DFT results

Calculations on a suspended 0.55 nm diameter [001]-oriented nanowire of TiSi (Pnma) (8 atoms/cell, cell formula Ti4Si4) with r2SCAN meta-GGA (remark: magnetic here, unlike the bulk, perhaps spuriously) yield a g(EF), electronic density of states per atom at the Fermi level of 0.701 states/(eV atom).

Calculations on a free-standing 1.71 nm thick (001) film of TaP (I41md) (12 atomic layers, unlike faces with the top one Ta-terminated) with RPBE on rescaled r2SCAN geometries (remark: functionals differ widely on its moments) yield a g(EF), electronic density of states per atom at the Fermi level of 0.377 states/(eV atom).

Calculations on randomly placed Si vacancies in Ni2Si (Pnma) (3.1 per 100 lattice sites, or 9% of the Si sites) with GGA-PBEsol yield a g(EF), electronic density of states per atom at the Fermi level of 0.36 states/(eV atom).

With r2SCAN on PBEsol geometries, we obtain for randomly placed interstitial O atoms in Ta (Im-3m) (12.0 per 100 lattice sites) a g(EF), electronic density of states per atom at the Fermi level of 0.78 states/(eV atom).